Calculated properties

gas-phase reaction InH2(NEt2) → InH2(NHEt) + C2H4 by transition-state theory on CCSD(T)//PBE0-D3(BJ) (remark: not checked against measurements) → log10 of the high-pressure rate constant in s⁻¹ (200 °C) -16.8, log10 of the high-pressure rate constant in s⁻¹ (300 °C) -11.5, log10 of the high-pressure rate constant in s⁻¹ (400 °C) -7.7
gas-phase reaction AlH2Cl → AlH + HCl by transition-state theory on ωB97M(2)//PBE0-D3(BJ) (remark: not checked against measurements) → log10 of the high-pressure rate constant in s⁻¹ (200 °C) -20.3, log10 of the high-pressure rate constant in s⁻¹ (300 °C) -14.3, log10 of the high-pressure rate constant in s⁻¹ (400 °C) -10.1
the gas-phase reaction AlCl2(NHEt) → AlHCl2 + HN=CHMe by transition-state theory on ωB97M(2)//PBE0-D3(BJ) (remark: not checked against measurements; the saddle lies below the separated products) → log10 of the high-pressure rate constant in s⁻¹ (200 °C) -3.9, log10 of the high-pressure rate constant in s⁻¹ (300 °C) -1.0, log10 of the high-pressure rate constant in s⁻¹ (400 °C) 1.1
gas-phase reaction ZnCl(O2CH) → ZnHCl + CO2 by transition-state theory on PBE0-D3(BJ) (remark: not checked against measurements) → log10 of the high-pressure rate constant in s⁻¹ (200 °C) -2.1, log10 of the high-pressure rate constant in s⁻¹ (300 °C) 0.7, log10 of the high-pressure rate constant in s⁻¹ (400 °C) 2.6
gas-phase reaction Ti(NEtMe)(OMe)3 → TiH(OMe)3 + MeN=CHMe by transition-state theory on PBE0-D3(BJ) (remark: not checked against measurements) → log10 of the high-pressure rate constant in s⁻¹ (200 °C) -8.0, log10 of the high-pressure rate constant in s⁻¹ (300 °C) -4.3, log10 of the high-pressure rate constant in s⁻¹ (400 °C) -1.7
gas-phase reaction SiCl3(NEt2) → SiCl3(NHEt) + C2H4 by transition-state theory on PBE0-D3(BJ) (remark: not checked against measurements) → log10 of the high-pressure rate constant in s⁻¹ (200 °C) -19.7, log10 of the high-pressure rate constant in s⁻¹ (300 °C) -13.8, log10 of the high-pressure rate constant in s⁻¹ (400 °C) -9.7
gas-phase reaction MoO2(NMe2)2 → MoO2H(NMe2) + MeN=CH2 by transition-state theory on PBE0-D3(BJ) (remark: not checked against measurements) → log10 of the high-pressure rate constant in s⁻¹ (200 °C) -9.7, log10 of the high-pressure rate constant in s⁻¹ (300 °C) -5.7, log10 of the high-pressure rate constant in s⁻¹ (400 °C) -2.9
gas-phase reaction Zn(vinyl)2 → ZnH(vinyl) + C2H2 by transition-state theory on r2SCAN-D4//PBE0-D3(BJ) (remark: not checked against measurements) → log10 of the high-pressure rate constant in s⁻¹ (200 °C) -11.3, log10 of the high-pressure rate constant in s⁻¹ (300 °C) -7.0, log10 of the high-pressure rate constant in s⁻¹ (400 °C) -3.9